Calculated properties

We ran ωB97X-D3(BJ) on gaseous CoFCl(tmeda) (name: chlorofluoro(tetramethylethylenediamine)cobalt) and found that its Co-F internuclear distance is 1.836 Å, its Co-Cl internuclear distance is 2.218 Å, its shortest Co–N bond length (central atom to ligand) is 2.128 Å, its longest center-to-ligand Co–N distance is 2.133 Å, its Cl–Co–F angle is 136 deg and its smallest angle between Co–Cl and Co–N bonds at the same Co atom is 108 deg.